Simulation summary

compound, case, functional, remark, result
amorphous indium-gallium oxide (1:2 In:Ga), "O atom (neighbours In at 2.11 Å (which has 5 O), Ga at 2.14 Å (5 O), In at 2.18 Å (6 O), In at 2.19 Å (5 O)), defect-free, quenched sample 5, 1 eV broadening, energy scale calibrated to ZnO's measured peak", LAK with a full core hole on r2SCAN geometries, not checked against measurements; a learned potential made the glass, peak absorption cross section at the oxygen K edge (1st peak out of 4) 1.21 Mb; X-ray absorption cross-section σ at the 2nd of 4 O K-edge peaks 0.77 Mb; O K-edge NEXAFS cross section at the 3rd of 4 maxima 0.81 Mb; oxygen K-edge X-ray absorption cross section at peak 4 of 4 0.36 Mb
amorphous Ga-Zn oxide (Ga:Zn = 1:5), "mean spectrum of 8 random O atoms, defect-free, quenched sample 7, 1 eV broadening, energy scale calibrated to ZnO's measured peak", r2SCAN with half a core hole, not checked against measurements; a learned potential made the glass, peak absorption cross section at the oxygen K edge (1st peak out of 2) 1.09 Mb; X-ray absorption cross-section σ at the 2nd of 2 O K-edge peaks 0.46 Mb
amorphous In-Zn oxide (In:Zn = 2:1), "O atom (neighbours In at 2.08 Å (which has 6 O), In at 2.10 Å (5 O), In at 2.14 Å (5 O); 2.88 Å from the defect) at an O vacancy (charge 0; the missing O was bonded to 3 In; nearest metals In at 1.6 Å, In at 2.0 Å, In at 2.3 Å, In at 3.6 Å and In at 3.6 Å), 1 eV broadening, energy scale calibrated to ZnO's measured peak", r2SCAN with a full core hole, not checked against measurements; a learned potential made the glass; it may ionize in a larger cell, peak absorption cross section at the oxygen K edge (1st peak out of 4) 0.95 Mb; X-ray absorption cross-section σ at the 2nd of 4 O K-edge peaks 0.65 Mb; O K-edge NEXAFS cross section at the 3rd of 4 maxima 0.62 Mb; oxygen K-edge X-ray absorption cross section at peak 4 of 4 0.51 Mb
amorphous In-Ga-Zn oxide (In:Ga:Zn = 1:4:1), "mean spectrum of 8 random O atoms, defect-free, quenched sample 6, 1 eV broadening, energy scale calibrated to ZnO's measured peak", LAK with a full core hole on r2SCAN geometries, not checked against measurements; a learned potential made the glass, peak photoabsorption cross section in the single-peaked O K-edge spectrum 0.96 Mb
amorphous gallium-zinc oxide (1:1 Ga:Zn), "O atom (neighbours Ga at 1.85 Å (which has 5 O), Ga at 1.97 Å (5 O), Zn at 2.00 Å (5 O)), defect-free, quenched sample 5, 1 eV broadening, energy scale calibrated to ZnO's measured peak", r2SCAN with half a core hole, not checked against measurements; a learned potential made the glass, peak absorption cross section at the oxygen K edge (1st peak out of 4) 1.01 Mb; X-ray absorption cross-section σ at the 2nd of 4 O K-edge peaks 0.84 Mb; O K-edge NEXAFS cross section at the 3rd of 4 maxima 0.91 Mb; oxygen K-edge X-ray absorption cross section at peak 4 of 4 0.81 Mb
amorphous InGaZnO4 (cooled at 270 K/ps), "O atom (neighbours Ga at 1.81 Å (which has 4 O), Zn at 1.95 Å (5 O), In at 2.14 Å (5 O)), defect-free, quenched sample 6, 1 eV broadening, energy scale calibrated to ZnO's measured peak", r2SCAN with half a core hole, not checked against measurements; a learned potential made the glass, peak absorption cross section at the oxygen K edge (1st peak out of 2) 0.77 Mb; X-ray absorption cross-section σ at the 2nd of 2 O K-edge peaks 1.02 Mb
amorphous gallium-zinc oxide (1:2 Ga:Zn), "O atom (neighbours Ga at 1.84 Å (which has 5 O), Ga at 1.93 Å (6 O), Zn at 2.05 Å (4 O), Zn at 2.11 Å (4 O)), defect-free, quenched sample 5, 1 eV broadening, energy scale calibrated to ZnO's measured peak", r2SCAN with half a core hole, not checked against measurements; a learned potential made the glass, peak absorption cross section at the oxygen K edge (1st peak out of 4) 1.30 Mb; X-ray absorption cross-section σ at the 2nd of 4 O K-edge peaks 0.73 Mb; O K-edge NEXAFS cross section at the 3rd of 4 maxima 0.77 Mb; oxygen K-edge X-ray absorption cross section at peak 4 of 4 0.67 Mb
"In-Ga-Zn oxide (amorphous, 2:3:1 metal atomic ratio)", "O atom (neighbours Ga at 1.83 Å (which has 4 O), Ga at 1.86 Å (4 O), Ga at 1.92 Å (5 O)), defect-free, quenched sample 8, 1 eV broadening, energy scale calibrated to ZnO's measured peak", r2SCAN with a full core hole, not checked against measurements; a learned potential made the glass, peak absorption cross section at the oxygen K edge (1st peak out of 2) 1.24 Mb; X-ray absorption cross-section σ at the 2nd of 2 O K-edge peaks 0.51 Mb
"In-Ga-Zn oxide (amorphous, 2:1:3 metal atomic ratio)", "O atom (neighbours Ga at 1.81 Å (which has 4 O), Zn at 2.01 Å (4 O), Zn at 2.09 Å (4 O), Zn at 2.13 Å (5 O)), defect-free, quenched sample 5, 1 eV broadening, energy scale calibrated to ZnO's measured peak", r2SCAN with a full core hole, not checked against measurements; a learned potential made the glass, peak absorption cross section at the oxygen K edge (1st peak out of 3) 0.93 Mb; X-ray absorption cross-section σ at the 2nd of 3 O K-edge peaks 0.95 Mb; O K-edge NEXAFS cross section at the 3rd of 3 maxima 0.94 Mb
amorphous In-Zn oxide (In:Zn = 5:1), "O atom (of a hydroxyl; neighbours In at 2.17 Å (which has 6 O), In at 2.25 Å (6 O), In at 2.25 Å (5 O); H at 0.987 Å; 0.99 Å from the defect) at interstitial H (charge +1; as a hydroxyl; nearest metals In at 2.6 Å, In at 2.7 Å, In at 2.7 Å, In at 2.8 Å and In at 2.8 Å), 1 eV broadening, energy scale calibrated to ZnO's measured peak", LAK with a full core hole on r2SCAN geometries, not checked against measurements; a learned potential made the glass, peak absorption cross section at the oxygen K edge (1st peak out of 2) 1.25 Mb; X-ray absorption cross-section σ at the 2nd of 2 O K-edge peaks 1.22 Mb
amorphous Ga-Zn oxide (Ga:Zn = 2:1), "O atom (neighbours Ga at 1.79 Å (which has 4 O), Zn at 1.90 Å (4 O), Ga at 1.96 Å (5 O)), defect-free, quenched sample 1, 1 eV broadening, energy scale calibrated to ZnO's measured peak", LAK with a full core hole on r2SCAN geometries, not checked against measurements; a learned potential made the glass, peak absorption cross section at the oxygen K edge (1st peak out of 4) 0.99 Mb; X-ray absorption cross-section σ at the 2nd of 4 O K-edge peaks 0.76 Mb; O K-edge NEXAFS cross section at the 3rd of 4 maxima 0.80 Mb; oxygen K-edge X-ray absorption cross section at peak 4 of 4 0.59 Mb
amorphous indium-zinc oxide (1:5 In:Zn), "O atom (neighbours Zn at 1.94 Å (which has 4 O), Zn at 2.02 Å (4 O), In at 2.11 Å (5 O), In at 2.31 Å (5 O); 2.4 Å from the defect) at an O vacancy (charge +2; the missing O was bonded to 2 In and 2 Zn; nearest metals Zn at 2.3 Å, Zn at 2.4 Å, In at 2.4 Å, In at 2.7 Å and Zn at 2.9 Å), 1 eV broadening, energy scale calibrated to ZnO's measured peak", r2SCAN with a full core hole, not checked against measurements; a learned potential made the glass, peak absorption cross section at the oxygen K edge (1st peak out of 3) 1.20 Mb; X-ray absorption cross-section σ at the 2nd of 3 O K-edge peaks 0.56 Mb; O K-edge NEXAFS cross section at the 3rd of 3 maxima 0.45 Mb
amorphous In-Ga oxide (In:Ga = 2:1), "O atom (of a hydroxyl; neighbours In at 2.17 Å (which has 6 O), In at 2.20 Å (6 O), In at 2.44 Å (6 O); H at 1.020 Å; 1.02 Å from the defect) at interstitial H (charge +1; as a hydroxyl; nearest metals In at 2.5 Å, In at 2.6 Å, In at 2.8 Å, Ga at 2.8 Å and In at 3.1 Å), 1 eV broadening, energy scale calibrated to ZnO's measured peak", r2SCAN with a full core hole, not checked against measurements; a learned potential made the glass, peak absorption cross section at the oxygen K edge (1st peak out of 2) 0.97 Mb; X-ray absorption cross-section σ at the 2nd of 2 O K-edge peaks 1.59 Mb
"In-Ga-Zn oxide (amorphous, 3:1:2 metal atomic ratio)", "mean spectrum of 8 random O atoms, defect-free, quenched sample 7, 1 eV broadening, energy scale calibrated to ZnO's measured peak", r2SCAN with half a core hole, not checked against measurements; a learned potential made the glass, peak absorption cross section at the oxygen K edge (1st peak out of 2) 0.94 Mb; X-ray absorption cross-section σ at the 2nd of 2 O K-edge peaks 0.94 Mb
"In-Ga-Zn oxide (amorphous, 3:2:1 metal atomic ratio)", "O atom (neighbours Ga at 1.81 Å (which has 4 O), Zn at 2.00 Å (4 O), In at 2.08 Å (5 O); 2.46 Å from the defect) at an O vacancy (charge +2; the missing O was bonded to 1 In, 1 Ga and 1 Zn; nearest metals In at 2.2 Å, Ga at 2.5 Å, Zn at 2.7 Å, Zn at 2.7 Å and In at 3.5 Å), 1 eV broadening, energy scale calibrated to ZnO's measured peak", r2SCAN with a full core hole, not checked against measurements; a learned potential made the glass, peak absorption cross section at the oxygen K edge (1st peak out of 3) 0.81 Mb; X-ray absorption cross-section σ at the 2nd of 3 O K-edge peaks 0.72 Mb; O K-edge NEXAFS cross section at the 3rd of 3 maxima 0.39 Mb
"In-Ga-Zn oxide (amorphous, 5:1:3 metal atomic ratio)", "O atom (neighbours Ga at 1.88 Å (which has 4 O), Zn at 2.06 Å (4 O), Zn at 2.12 Å (5 O), In at 2.25 Å (6 O)), defect-free, quenched sample 6, 1 eV broadening, energy scale calibrated to ZnO's measured peak", r2SCAN with a full core hole, not checked against measurements; a learned potential made the glass, peak absorption cross section at the oxygen K edge (1st peak out of 2) 1.17 Mb; X-ray absorption cross-section σ at the 2nd of 2 O K-edge peaks 0.88 Mb
amorphous indium-gallium oxide (1:1 In:Ga), "O atom (neighbours Ga at 1.90 Å (which has 4 O), Ga at 1.96 Å (4 O), In at 2.13 Å (5 O)), defect-free, quenched sample 8, 1 eV broadening, energy scale calibrated to ZnO's measured peak", LAK with a full core hole on r2SCAN geometries, not checked against measurements; a learned potential made the glass, peak absorption cross section at the oxygen K edge (1st peak out of 2) 1.00 Mb; X-ray absorption cross-section σ at the 2nd of 2 O K-edge peaks 1.16 Mb